We ran transition-state theory on r2SCAN+rVV10 on the reaction N-H* + HfCl4 → N-HfCl3* + HCl at a full inhibitor layer of acetylacetone (enol) (bound by Hacac + NH2* → C5H7O2* + NH3; 3.4 per nm²) on a-Si3N4 with 4.3 NH2/nm² and 4.3 NH/nm² (1.16 nm² cell, gas at 10 Pa) (remark: not checked against measurements; an unconfirmed saddle; its edge-sharing tetrahedra may be unusually reactive; one patch of a glass that a learned potential made; the slab has a lower form; with estimated vibrations) and found that its Ea(from adsorbed state, 250 °C) in the Arrhenius rate law is 3.07 eV, its log10 of the pre-exponential factor for the reaction from the adsorbed state in s⁻¹ at 250 °C is 13.1, its log10 of the forward rate constant from the adsorbed state (s⁻¹) at 250 °C is -16.5 and its base-10 logarithm of the reactive sticking coefficient, 250 °C is -21.1.

We ran transition-state theory on optB88-vdW//r2SCAN+rVV10 on the reaction Mo(CO)6 → Mo(CO)5* + CO at a full inhibitor layer of bis(dimethylamino)dimethylsilane (bound by SiMe2(NMe2)2 + H* → SiC4H12N* + C2H7N; 2.1 per nm²) on amorphous SiO2 surface bearing 4.1 OH groups per nm² (1.45 nm² cell, gas at 10 Pa) (remark: not checked against measurements; one patch of a glass that a learned potential made; the slab has a lower form; with estimated vibrations) and found that its Ea(from adsorbed state, 250 °C) in the Arrhenius rate law is 1.57 eV, its log10 of the forward rate constant from the adsorbed state (s⁻¹) at 250 °C is -2.6, its lg(k_rev/s⁻¹), T = 250 °C is 9.8, its kB T² d ln k_des/dT for the gaseous product at 250 °C is 0.09 eV, its log10 of the desorption rate constant of the gaseous product in s⁻¹ at 250 °C is 12.7 and its base-10 logarithm of the reactive sticking coefficient, 250 °C is -12.8.

When the reaction O-H* + MoO2Cl2 → O-MoO2Cl* + HCl at a full inhibitor layer of butyl(dimethylamino)dimethylsilane (bound by SiMe2(nBu)(NMe2) + H* → SiC6H15* + C2H7N; 2.7 per nm²), less one molecule per cell, on amorphous Al2O3 with 7.2 OH per nm² (1.11 nm² cell, gas at 10 Pa) is calculated with transition-state theory on HSE06-D3(BJ)//r2SCAN+rVV10 (remark: not checked against measurements; one patch of a glass that a learned potential made; the reference layer relaxed to a lower form; the slab has a lower form; with estimated vibrations), the Ea(from adsorbed state, 400 °C) in the Arrhenius rate law is 0.88 eV, the log10 of the forward rate constant from the adsorbed state (s⁻¹) at 400 °C is 6.7, the lg(k_rev/s⁻¹), T = 400 °C is 8.8 and the base-10 logarithm of the reactive sticking coefficient, 400 °C is -3.1.

We ran transition-state theory on optB88-vdW//r2SCAN+rVV10 on the reaction HfI4 → HfI4* (between the inhibitors) at a full inhibitor layer of (dimethylamino)trimethylsilane (bound by SiMe3(NMe2) → SiC5H14N* + ½ H2; 2.0 per nm²) on bare (110) face of tungsten (1.48 nm² cell, gas at 10 Pa) (remark: not checked against measurements; from a constrained structure, not a true saddle; the inhibitors move aside, over an unknown barrier; the top may be a constrained point on the way into the layer; with estimated vibrations) and found that its Ea(from adsorbed state, 250 °C) in the Arrhenius rate law is 0.18 eV, its log10 of the forward rate constant from the adsorbed state (s⁻¹) at 250 °C is 11.6 and its base-10 logarithm of the reactive sticking coefficient, 250 °C is -1.3.

When the reaction HCOOH → O2CH* + H* (by O-H scission) on bare (0001) face of ruthenium (1.01 nm² cell, gas at 10 Pa) is calculated with transition-state theory on rev-vdW-DF2//r2SCAN+rVV10 (remark: this method missed its lab check on sticking probabilities; with estimated vibrations), the Ea(from adsorbed state, 250 °C) in the Arrhenius rate law is 0.17 eV, the log10 of the forward rate constant from the adsorbed state (s⁻¹) at 250 °C is 11.8, the lg(k_rev/s⁻¹), T = 250 °C is 2.0 and the base-10 logarithm of the reactive sticking coefficient, 250 °C is 0.0.

We ran transition-state theory on optB88-vdW//r2SCAN+rVV10 on the reaction O-H* + HfCp(NMe2)3 → O-Hf(C5H5)(NMe2)2* + HNMe2 (HfCp(NMe2)3 = (cyclopentadienyl)tris(dimethylamido)hafnium) at a full inhibitor layer of butyl(dimethylamino)dimethylsilane (bound by SiMe2(nBu)(NMe2) + H* → SiC6H15* + C2H7N; 2.5 per nm²), less one molecule per cell, on amorphous HfO2 with 6.7 OH per nm² (1.19 nm² cell, gas at 10 Pa) (remark: not checked against measurements; one patch of a glass that a learned potential made; with estimated vibrations) and found that its Ea(from adsorbed state, 250 °C) in the Arrhenius rate law is 1.03 eV, its log10 of the forward rate constant from the adsorbed state (s⁻¹) at 250 °C is -0.5, its lg(k_rev/s⁻¹), T = 250 °C is 8.4 and its base-10 logarithm of the reactive sticking coefficient, 250 °C is -8.8.